First-principles data

According to HSE06 on r2SCAN geometries, an O atom (neighbours Zn at 2.02 Å (which has 4 O), In at 2.15 Å (4 O), In at 2.27 Å (6 O), In at 2.32 Å (3 O); 4.35 Å from the defect) at an O vacancy holding one H (charge 0; as H on metal; the missing O was bonded to 3 In and 1 Zn; nearest metals Zn at 1.8 Å, In at 2.2 Å, In at 2.4 Å, In at 2.4 Å and Ga at 3.7 Å) in amorphous InGaZnO4 (remark: a learned potential made the glass; it may ionize in a larger cell; this form is never the stable one in HSE06) has a Ns↑ − Ns↓ in the atom's PAW sphere of 0.010 electrons and an atomic p spin population (PAW sphere) of 0.043 electrons.